DFT results

Crystal; Space group; System; Theory; Remark; Energy of substitution [eV]
trigonal Al1 As1 In1 Sb1; P3m1; cadmium dopant on an indium site (CdIn) (next to 3 As and 1 Sb), substitution level 1/9; r²SCAN; doubtful; 0.3
monoclinic H4 K2 N1 P1; Pm; calcium dopant on a potassium site (CaK) (14-fold site), substitution level 1/8; PET-OMat-S (machine-learned potential); -; -0.8
rhombohedral Ba1 Br1 N1 Sr1; R3m; oxygen dopant on a nitrogen site (ON), substitution level 1/7; GGA-PBE; doubtful: it includes the strain energy of another functional's geometry; -3.2
GeHfO4; F-43m; Ga substituting for Hf, 1 in 4; r2SCAN+D3(BJ); doubtful: it includes the strain energy of another functional's geometry; 7.6
rhombohedral Ge1 Si7; R3m; arsenic dopant on a germanium site (AsGe), +1% (0001) biaxial strain ({111} of the parent cubic lattice), 1 out of 4 replaced; GGA-PBEsol; doubtful: it includes the strain energy of another functional's geometry; 0.4
rhombohedral N2 Ti1 Zr1; R-3m; tungsten dopant on a zirconium site (WZr), substitution level 1/7; WC; doubtful: it includes the strain energy of another functional's geometry; 3.4
rhombohedral In2 S1 Se1; R3m; phosphorus dopant on a sulfur site (PS) (site 1 of 2), substitution level 1/8; optB86b-vdW; doubtful: it includes the strain energy of another functional's geometry; 1.9
Ge3Si3C2; P3m1; Ga substituting for Si (site 2 of 3), 1 in 12; PET-OMAD-S (machine-learned potential); -; -0.5
rock-salt HfC; Fm-3m; N substituting for C, 1 in 16; PET-MAD-S 1.6 (machine-learned potential); -; -2.3
hexagonal Mo1 Se4 V1; P-6m2; chromium dopant on a molybdenum site (Cr_Mo), substitution level 1/4; PBE+D3(BJ); -; 0.7
orthorhombic Nb1 O8 Ti3; Pmm2; bismuth dopant on a titanium site (BiTi) (site 1 of 3), substitution level 1/6; SevenNet-l3i5 (machine-learned potential); -; 4.6
6H-ZnSe; P6_3mc; indium dopant on a zinc site (InZn) (site 1 of 3), substitution level 1/18; PET-OMat-S (machine-learned potential); -; 1.1
orthorhombic Ca5 Si3; Fmmm; nickel dopant on a silicon site (NiSi) (8-fold site), substitution level 1/12; PET-OMat-S (machine-learned potential); -; 1.8
Cu2GeSe3; Cm; In substituting for Ge, 1 in 5; GGA-PBE; -; -0.7
rhombohedral Se1 Sn2 Te1; R-3m; indium dopant on a tin site (InSn), substitution level 1/14; GGA-PBE; -; 0.2
cubic B6 Ce1; Pm-3m; lanthanum dopant on a cerium site (LaCe), substitution level 1/4; MACE-MPA-0 (machine-learned potential); -; -0.2